{"formula": "RhHfO₂(BO₃)", "sg": "Pc", "xc": "r2SCAN", "volume per atom [Å3/atom]": 9.7}